Calculated properties

Formula	Space group	System	Functional	Remark	Formation energy [eV per atom]
GdGa<sub>x</sub>Sc<sub>1−x</sub>O<sub>3</sub> (x = 0.5)	Pnma	randomly mixed alloy	r²SCAN	-	-3.36
Pb<sub>x</sub>Cu<sub>1−x</sub>S (x = 0.733)	Fm-3m	randomly mixed alloy	r²SCAN+rVV10	The cell didn't keep the structure that is given, since its atoms moved up to 1.3 Å from their sites, so its values are those of a distorted form	-0.46
NiPS	P213	-	r²SCAN	-	-0.42
CaV<sub>x</sub>Ti<sub>1−x</sub>O<sub>3</sub> (x = 0.875)	Pnma	randomly mixed alloy	r²SCAN+U	-	-3.01